Computed values

hybrid DFT (HSE06) gives self-trapped holes (a peroxide at charge +2) in amorphous InGaZnO4 (cooled at 3 K/ps) (on atoms within a few Å of an O site at the top of the valence band, originally bonded to Ga at 1.86 Å, Zn at 1.88 Å, In at 2.10 Å, Zn at 2.15 Å) (remark: a learned potential made the glass; not checked against measurements, and a related check on crystals missed; a single hole may be bound too weakly; one site in one model) a correlation energy U of -1.22 eV. ωB97M-V//r2SCAN+rVV10 predicts that the reaction O-H* + PCl3 → O-PCl2* + HCl on dried a-SiO₂ with strained, exposed Si sites and 1.4 free OH/nm² (1.45 nm² supercell) (remark: not checked against measurements; one patch of a glass that a learned potential made; the slab has a lower form) has a reaction energy to the adsorbed products, relative to the separated reactants of -0.74 eV, a reaction energy between isolated reactants and isolated products of -0.53 eV and a product desorption energy of 0.21 eV.